Simulation summary

According to r2SCAN+rVV10, the etch step (*Si)(*SiH)2Si(OH) + H2O(g) → (*Si)(*SiH)Si(OH)2 + *SiH2 (H2O breaking the Si-Si chain bond) on H-terminated Si(110) (one H per surface Si atom) (simulation box with 1.25 nm² in-plane area) has a ZPE correction to the activation energy from the adsorbed state of -0.12 eV, a zero-point vibrational energy (ZPVE) contribution to the transition state energy relative to isolated reactants of -0.04 eV, a zero-point energy term in the adsorption energy of the pre-reaction complex of 0.08 eV and a ZPE correction to the reaction energy (separated reactants → product) of 0.02 eV.
At the r²SCAN level, an O atom (bonded to 2 Ga and 2 Zn; 2.77 Å from the defect) at an O vacancy holding one H (charge -1; as H on metal; the missing O was bonded to 2 Ga and 2 Zn; nearest metals Ga at 1.3 Å, Zn at 1.8 Å, Zn at 2.1 Å, Zn at 3.2 Å and Zn at 3.4 Å) in amorphous Ga-Zn-O with Ga:Zn = 1:1 (remark: such values missed their lab check; a learned potential made the glass; metals trap two of the electrons, and in HSE06 such forms are almost never as stable as charge +1) shows a ¹⁷O NMR quadrupolar coupling parameter C_Q of -3.13 MHz and a quadrupolar asymmetry parameter ηQ of 0.56.
At the binary-encounter-Bethe (BEB) theory on Hartree-Fock orbitals with an ωB97M-V threshold level, gaseous SeO (name: selenium monoxide) (remark: not checked against measurements) shows a peak total electron-impact ionisation cross-section of 5.03 Å² and an electron energy at the peak of the ionisation cross section of 74 eV.
According to B2GP-PLYP-D3(BJ)//ωB97X-D3(BJ), gaseous NtBu (name: tert-butylnitrene) (remark: not checked against measurements) has an ionization energy without geometry relaxation of 10.14 eV, an AIE (cation rearranges) of 6.01 eV, an electron affinity at the fixed neutral geometry of 0.06 eV and an anion vertical electron detachment energy (VEDE) of 0.31 eV.